Computed values

At the HSEsol level, a thin (110)-oriented layer of AuAg₄ (film thickness ~9 Å, {210}-oriented with respect to the parent cubic axes, In in place of the outermost Ag) shows a work function of 4.25 eV.
At the r2SCAN level, neutral antisite As on the Ti sublattice (As(Ti)) in a sheet of Ti₂SiAsTe₂ (24 atoms per supercell) (remark: doubtful) shows a work function of 4.68 eV.
According to MS-B86bl, a (101)-oriented tetragonal LuPb₂ surface (#139) (3.6 Å thick film) has a work function of 3.84 eV.
According to HSEsol+SOC, a thin (100)-oriented layer of Rh₂CoSe₆ (thickness t ≈ 9 Å (ordered-cell indices), Te substitution at the outermost Se sites) has a work function of 4.82 eV.
According to PBEsol, a (10-10)-oriented hexagonal NbCr₂ surface (#194) (12.6 Å thick film) has a work function of 4.27 eV.
At the HSE06 level, a (110)-oriented cubic AgSnSb surface (#216) (11.9 Å thick film) (remark: doubtful) shows a work function of 4.32 eV.
According to r²SCAN+SOC, a (10-10)-oriented hexagonal Sr₃RhIn₃Sn₂ surface (#189) (20.0 Å thick film) has a work function of 3.08 eV.
According to N12, the (10-10) surface of YNi2CuGa4 (R-3m) (3.5 Å film) (remark: doubtful: the cells may differ in a second way, such as a distortion that only some of them made, so their differences needn't come from the stated change) has a work function of 3.86 eV.
At the PBEsol level, a (10-10)-oriented rhombohedral CaCu₂Si surface (#166) (7.1 Å thick film) shows a work function of 3.93 eV.
At the HSE06 level, the (001) surface of Pt8In (I4/mmm) (5.9 Å film) shows a work function of 5.46 eV.
At the HSE06 level, a (100)-oriented monoclinic Pd₈As₂P surface (#12) (13.5 Å thick film) shows a work function of 4.74 eV.
According to HSE12s, a (100)-oriented tetragonal SrZn₂Ge₂ surface (#129) (4.3 Å thick film) has a work function of 3.78 eV.